- C3GeO16Si4 [C2]: MACE-MPA-0 (machine-learned potential) V/N 11.9 A^3/atom
- As4Be3LaY [P-6m2]: GGA-PBEsol calculated density 4.567 g cm⁻³, average nearest-neighbor distance 2.349 angstrom, lattice constant a 7.562 angstrom, c 4.071 angstrom, average distance from La to its 6 nearest neighbors 3.032 angstrom, average distance from Y to its 6 nearest neighbors 2.938 angstrom
- Li2O6SnW [R3], Hg_Li defect (site 1 of 2), substituted fraction x = 1/8: GGA-PBEsol energy of substitution 5.29 eV
- Si3Sn2Ge [Cm]: GFN1-xTB (tight binding) V/N 25.5 A^3/atom
- In2Al2P3As [Cmm2]: r²SCAN bulk modulus K 76 GPa
- rock-salt CTi: GGA-PBEsol electronic DOS in a window of about ±0.2 eV centered on the Fermi energy 0.153 states/eV per atom, avg. Fermi velocity vF 5.623 10⁵ m/s
- BaF2I2Sr(010) surface [P2_1/m], 6.8 Å slab: SevenNet-0 (machine-learned potential) surface energy σ 0.26 J m⁻²
- Hf2Mo2SeTe7 [Pm]: rev-vdW-DF2 V/N 27.0 A^3/atom
- Pd: vdW-DF-cx (remark: doubtful) electronic DOS in a window of about ±0.4 eV centered on the Fermi energy 1.651 states/eV per atom
- ScSbSe2Te [R3m], sheet, 3 layers: PBE+D3(BJ) cleavage energy 0.80 J m⁻²
- LaO3Y(11-20) surface [P3m1], 3.8 Å slab: GGA-PBEsol surface energy σ 1.03 J m⁻²
- BaO6SnSrTi(100) surface [I-4], 11.3 Å slab: PBEsol+U E_vac − E_VBM 5.90 eV